First-principles data

compound & symmetry & functional & remark & result & expt. \\
\hline
BaSrPb & F-43m & HSE06 & - & calculated minimum vertical gap between the valence and conduction bands 0.68 eV & - \\
Ga₂FeO₄ & Fd-3m, No. 227 & r²SCAN+rVV10 & - & calculated minimum vertical gap between the valence and conduction bands 0.28 eV & - \\
Cs2SnSbAs & Ima2 & HSE06 & - & calculated minimum vertical gap between the valence and conduction bands 1.69 eV & - \\
InBiO₃ & Pna2₁, No. 33 & HSE06 & - & calculated minimum vertical gap between the valence and conduction bands 4.27 eV & - \\
K₂BrCl & Cmc2₁, No. 36 & HSEsol & - & calculated minimum vertical gap between the valence and conduction bands 5.75 eV; density ρ 2.44 g cm⁻³ & - \\
AgHoSe₂ & P3m1, No. 156 & HSE06 & 4f levels left out & calculated minimum vertical gap between the valence and conduction bands 2.61 eV & - \\
BaSr2F6 & I4/mmm & PBE0 & - & calculated minimum vertical gap between the valence and conduction bands 9.55 eV; density ρ 4.50 g cm⁻³; energy relative to competing phases 13 meV per atom & - \\
Rb2BaSnTe4 & I-42m & HSE06 & - & calculated minimum vertical gap between the valence and conduction bands 1.77 eV & - \\
La2MgReO6 & P21/c & r²SCAN & - & calculated minimum vertical gap between the valence and conduction bands 1.47 eV & - \\
BaN₃Cl & P2₁/m, No. 11 & HSE06 & - & calculated minimum vertical gap between the valence and conduction bands 5.54 eV & - \\
Pd₃TeO₆ & P-3m1, No. 164 & HSE06+D3 & - & calculated minimum vertical gap between the valence and conduction bands 2.49 eV; density ρ 6.68 g cm⁻³; energy relative to competing phases 103 meV per atom & - \\
Na2Ti2TeO8 & P43212 & r²SCAN+rVV10 & - & calculated minimum vertical gap between the valence and conduction bands 3.64 eV & - \\
CoO₂H & R3m, No. 160 & HSE06+D3 & - & calculated minimum vertical gap between the valence and conduction bands 4.28 eV; density ρ 5.09 g cm⁻³ & CoO2H (NaHF2 type, R-3m): density = 4.92 g/cm³ (X-ray density, X-ray powder diffraction) \\
LuTaO4 & I41/a & r²SCAN & - & calculated minimum vertical gap between the valence and conduction bands 4.98 eV & - \\
BaSeO₃ & P2₁/m, No. 11 & HSE06 & - & calculated minimum vertical gap between the valence and conduction bands 5.28 eV & - \\
Li₄Si₃O₈ & P-4, No. 81 & HSE06 & - & calculated minimum vertical gap between the valence and conduction bands 7.47 eV & - \\